First-principles data

vanadium dioxide (VO₂) in P6₃mc by DFT-PBEsol => DOS near E_F (about ±0.2 eV) 0.640 states/eV per atom, spin polarization around the Fermi energy 99.99 %, maximum local spin moment 1.130 μB
MgIr2Ga in P4/mmm by DFT-r2SCAN => DOS near E_F (about ±0.2 eV) 0.244 states/eV per atom, G_VRH 108.3 GPa, Hill-averaged Young's modulus 276.7 GPa, elastic modulus C11 359.3 GPa, elastic modulus C12 118.3 GPa, elastic modulus C13 147.1 GPa